At the r2SCAN+rVV10 shifted to the HSE06 gap level, Sc2S2IBr (space group Pmm2) shows a calculated onset above band gap of 0.17 eV, an onset of direct absorption at 10 per μm of 3.33 eV, a direct absorption at 589 nm of 0.00 per μm and an efficiency of an ideal solar cell 0.5 μm thick by direct absorption of 6.1 %. At the r²SCAN level, Hf5SnGe2 (hafnium tin germanide) (space group I4/mcm, #140) shows a formation energy of -0.6 eV/atom.